- amorphous In-Ga-Zn oxide (In:Ga:Zn = 10:1:1), Zn atom (bonded to 5 O; 2.27 Å from the defect) at an O vacancy holding two H (charge 0; as two H on metals; the missing O was bonded to 3 In and 1 Zn; nearest metals In at 2.1 Å, In at 2.2 Å, Zn at 2.3 Å, In at 3.1 Å and In at 3.2 Å): DFT (r2SCAN) (remark: not checked against measurements; a learned potential made the glass; with the core hole its sign may differ) initial-state Zn 1s core-level binding energy shift relative to the Zn average in the defect-free film 0.14 eV, ΔE$_B$(Zn 1s, initial state) with respect to the same site in the defect-free cell 0.18 eV
- α-cristobalite SiO$_2$(101) surface with a single-silanol density of 4.9 nm⁻², reaction O-HfCl3* + H2Se → O-HfCl2(SeH)* + HCl (co-reactant's ligand exchange; following O-H* + HfCl4 → O-HfCl3* + HCl; the grafted Hf is bonded to one O and one OH of the surface), 1.63 nm² cell: r2SCAN+rVV10 length of the newly formed Hf-Se bond in the product 2.61 Å
- β-SiC, C-site Re: r2SCAN with HSE06 band edges (remark: spin-orbit coupling matters here, and is left out; less sure for a partly filled d or f shell; an unsure finite-size correction) trap level E$_t$ − E$_v$ (3+/2+) 0.39 eV, trap depth E$_c$ − E$_t$ (3+/2+) 1.84 eV
- clean Cu(111) surface, Cl atom (bonded to Hf) of intact adsorbed HfCl4, coverage 1.14 per nm²: r2SCAN ΔSCF on r2SCAN+rVV10 geometries (remark: its lab check passed, but had no case like this) Cl 2p3/2 core-electron binding energy (CEBE) from E$_F$ on a scale anchored to one measured line 198.46 eV